Simulation summary

According to rev-vdW-DF2, the reaction Ru(Me-amd)2(CO)2* → Ru(Me-amd)(CO)2* + Me-amd* on Ru(0001) precovered with 15.7 Zn per nm² (1.59 nm² cell, Me-amd: N,N'-dimethylacetamidinate) (remark: DFT didn't follow the whole path) has a Ru-N distance in the transition state (breaking bond) of 2.10 Å, a magnitude of the transition state's imaginary frequency (rigid slab) of 52 cm-1, a net Bader charge on the adsorbate in the transition state of -0.20 e and a zero-point correction to the forward barrier of 0.00 eV.